At the DFT (PBEsol) level, BaCoRhGe2 (I-4m2) shows a compression modulus of 73 GPa.

According to rVV10, HfPtS2Se2 (C2/m) has a compression modulus of 36 GPa.

At the MACE-MPA-0 (machine-learned potential) level, Pd2Ga3 (#164) shows a compression modulus of 102 GPa.

According to DFT (PBEsol), CuAgHgSiSeTe3 (#1) has a compression modulus of 52 GPa.

According to HISS+SOC, NaCu2VSe4 (P-42m) has a compression modulus of 19 GPa.

According to PET-MAD-S 1.6 (machine-learned potential), Pd5Ga (#189) has a compression modulus of 159 GPa.

At the HISS level, Cu2InAlS4 (#121) shows a compression modulus of 80 GPa.

According to DFT (PBEsol), Cs3Rb2AuSb2 (R-3m) has a compression modulus of 15 GPa.

According to PET-MAD-S 1.6 (machine-learned potential), Zr2V2SnGe (#74) has a compression modulus of 126 GPa.

According to PET-MAD-S 1.6 (machine-learned potential), HfV2Mo3 (Cmmm) has a compression modulus of 164 GPa.

According to DFT (PBEsol), CuAgSn (#166) has a compression modulus of 90 GPa.

At the MACE-MPA-0 (machine-learned potential) level, NdNi4Ag (#216) shows a compression modulus of 124 GPa.

At the HSE06 hybrid DFT level, Cs2GaF5 (P4/mmm) shows a compression modulus of 23 GPa.

According to SevenNet-l3i5 (machine-learned potential), Cd2HgZnTe3S (#25) has a compression modulus of 37 GPa.

According to SevenNet-l3i5 (machine-learned potential), In2Sc2Zr (I4/mmm) (remark: doubtful: the cell is unstable against strain in DFT) has a compression modulus of 57 GPa.

According to DFT-LDA, Zn2SeTe (#156) has a compression modulus of 62 GPa.